With DFT (PBE), we obtain for Ba2ZrSnO6 (Fm-3m) (-0.75% uniaxial strain along [111]) a me* of 0.46 mₑ. With r2SCAN meta-GGA, we obtain for MgMnSSe (R3m) (remark: not the ground state) a me* of 0.56 mₑ. With PBEsol+U, we obtain for calcite-type GaBO3 (R-3c) a me* of 0.54 mₑ. With optB88-vdW, we obtain for Ca₂AsH (P-6m2) (at a pressure of 6 GPa) a me* of 1.37 mₑ. Calculations on half-Heusler ZrCoAs with DFT (PBE) (remark: doubtful) yield a me* of 2.38 mₑ. Calculations on LaLuSc2O6 (P-3m1) with AM05 yield a me* of 0.92 mₑ. With DFT-LDA, we obtain for GeSSe (Pc) a me* of 0.47 mₑ. With PW91, we obtain for TiSiC₂ (P3m1) a me* of 0.91 mₑ. Calculations on a two-dimensional crystal of SnGePCl (in-plane εxx = εyy = +2.25%) with DFT (PBEsol) (remark: doubtful: the k-points may have missed a band edge, or a crossing of bands) yield a me* of 0.59 mₑ. With PBE+D3, we obtain for InAl₂Sb₃ (indium aluminum antimonide) (P3m1) a me* of 0.05 mₑ. With mBJ, we obtain for Cs2LiIrC6N6 (Fm-3m) (+2.4% biaxial strain in the (001) plane) (remark: doubtful) a me* of 2.03 mₑ. With revTPSS, we obtain for BaSrHf₂O₆ (barium strontium hafnium oxide) (P4/mmm) (biaxially strained by +2% in the (001) plane) a me* of 0.49 mₑ. Calculations on cubic K₂TeBr₆ (Fm-3m) with DFT (PBE) yield a me* of 0.40 mₑ. With DFT-LDA, we obtain for PbZrO₃ (lead zirconium oxide) (Amm2) (biaxially strained by -1.6% in the (010) plane) a me* of 0.32 mₑ. With r2SCAN+rVV10, we obtain for LaLuTa2O8 (C2) (-1.2% biaxial strain in the (100) plane) a me* of 1.51 mₑ. With DFT-LDA, we obtain for Mg₂GeSiN₄ (Pc) (strained +1.5% in shear between [100] and [010]) a me* of 0.31 mₑ.